At the r²SCAN+rVV10 shifted to the HSE06 gap level, monoclinic C3H6N4O3 [C2/c] shows a refractive index at long wavelengths of 1.69, an electronic permittivity of 2.86, a refractive index at 589 nm of 1.71, a birefringence at long wavelengths of 0.322, a birefringence at 589 nm of 0.342 and a Abbe number of 43.
At the r²SCAN level, Mg5Pt6Ga [Immm] shows an elastic constant (C11) of 230 GPa, an elastic constant (C12) of 116 GPa, an elastic constant (C13) of 111 GPa, an elastic constant (C22) of 195 GPa, an elastic constant (C23) of 115 GPa and an elastic constant (C33) of 231 GPa.